Computed values

## hexagonal Hf2Si in P-62m, (10-10) surface, 6.3 Å thick
r2SCAN+SOC results
surface energy per unit area: 2.4 J/m2